When BiSbCr2O6 [R3] is calculated with MACE-MPA-0 (machine-learned potential), the elastic Debye temperature is 283.6 K.

We ran MACE-MPA-0 (machine-learned potential) on ordered Mg0.5Zn0.5SiO3 [C2/c] and found that its elastic Debye temperature is 608.0 K.

We ran SevenNet-0 (machine-learned potential) on Ca6Ge2SO [Fm-3m] and found that its elastic Debye temperature is 323.6 K.

When Ni2AsI [P-6m2] is calculated with DFT-LDA, the elastic Debye temperature is 220.6 K.

We ran DFT (PBE) on CdZn4S3Te2 [R3m] and found that its elastic Debye temperature is 249.1 K.

When the indium gallium arsenide In5GaAs6 [Cm] is calculated with DFT (PBE) (remark: doubtful), the elastic Debye temperature is 226.6 K.

We ran PET-MAD-S 1.6 (machine-learned potential) on ordered Ga0.8Al0.2P [Imm2] and found that its elastic Debye temperature is 435.6 K.

We ran EAM (force field) on ordered ZrW0.5Mo0.5Al6 [Pmmm] (remark: doubtful: it relaxed to a cell whose proportions differ from the given one's by over 8%) and found that its elastic Debye temperature is 217.1 K.

When Cs2Pb2Br3Cl3 [Fmmm] is calculated with MACE-MPA-0+D3(BJ) (machine-learned potential), the elastic Debye temperature is 145.7 K.

When Yb4SO3 [Pm-3m] is calculated with DFT (PBE) (remark: doubtful), the elastic Debye temperature is 349.2 K.

We ran PET-MAD-S 1.6 (machine-learned potential) on PbSi3C2Ge2 [Pm] (remark: doubtful: it relaxed to a cell whose proportions differ from the given one's by over 8%) and found that its elastic Debye temperature is 323.3 K.

We ran MACE-MPA-0 (machine-learned potential) on the potassium lithium tantalum oxide KLi4TaO5 [P-1] and found that its elastic Debye temperature is 447.1 K.

When the indium aluminum sulfide InAlS3 [R3c] is calculated with DFT (PBEsol), the elastic Debye temperature is 385.7 K.

When PbSn3Se2Te2 [I4/mmm] is calculated with SevenNet-l3i5 (machine-learned potential), the elastic Debye temperature is 187.9 K.

When the indium gallium aluminum phosphide InGa3Al2P6 [C2] is calculated with GFN1-xTB (tight binding), the elastic Debye temperature is 380.3 K.

When ordered CaSe0.5S0.5 [P4/mmm] is calculated with DFT (PBEsol), the elastic Debye temperature is 388.0 K.

When Cs6OBr3Cl [R-3c] is calculated with SevenNet-0 (machine-learned potential), the elastic Debye temperature is 109.7 K.

We ran MACE-MPA-0 (machine-learned potential) on Co3Ag [Pm-3m] and found that its elastic Debye temperature is 400.4 K.

We ran MACE-MPA-0 (machine-learned potential) on ordered Si2.5Ge1.5C [Cm] and found that its elastic Debye temperature is 398.8 K.

When ordered Sn0.5Si0.5O2 [C2] is calculated with rigid-ion Morse (force field), the elastic Debye temperature is 295.8 K.

We ran PET-MAD-S 1.6 (machine-learned potential) on the hafnium titanium nitride Hf2TiN2 [P2/m] and found that its elastic Debye temperature is 445.3 K.

When Mn4S5O3 [Pm] is calculated with PET-OMat-S (machine-learned potential) (remark: not the ground state), the elastic Debye temperature is 318.5 K.

We ran DFT (PBEsol) on the indium gallium antimonide InGa2Sb3 [Imm2] (remark: doubtful) and found that its elastic Debye temperature is 224.8 K.

We ran Stillinger-Weber (force field) on Cd4Se3S [P-43m] and found that its elastic Debye temperature is 271.1 K.

When AlIn2GaTe3Se [Immm] is calculated with SevenNet-l3i5 (machine-learned potential), the elastic Debye temperature is 196.2 K.

We ran DFT (PBEsol) on Si3Ge2Sn [P3m1] and found that its elastic Debye temperature is 367.9 K.

When Ag2SbPS6 [Cm] is calculated with PET-MAD-S 1.6 (machine-learned potential), the elastic Debye temperature is 162.8 K.

We ran MACE-MPA-0 (machine-learned potential) on ScLuGe2O7 [C2] and found that its elastic Debye temperature is 433.5 K.

When ordered AlP0.2As0.6Sb0.2 [Cm] is calculated with PET-OMAD-S (machine-learned potential), the elastic Debye temperature is 360.3 K.

We ran SevenNet-l3i5 (machine-learned potential) on the Co-Ni-Cu-Pd compound Co2Ni2Cu3Pd [Pmm2] and found that its elastic Debye temperature is 385.9 K.

We ran PET-OMAD-S+D3(BJ) (machine-learned potential) on ordered Zn0.5Cd0.5S [P-4m2] and found that its elastic Debye temperature is 268.6 K.

We ran PET-OMAD-S (machine-learned potential) on the Ag-Pt compound Ag3Pt [Pm-3m] and found that its elastic Debye temperature is 238.3 K.